Simulation summary

LaNi₄In₆ [No. 121] by GGA-PBEsol → volume 19.1 A^3/atom
La₂Zn₃Al₆ [No. 189] by r2SCAN+SOC → volume 20.2 A^3/atom
SnPb₂P₂Se₆ [No. 143] by GGA-PBEsol → volume 27.5 A^3/atom
ZnPbSe2 [P4/mmm] by MACE-MPA-0 (machine-learned potential) → volume 25.0 A^3/atom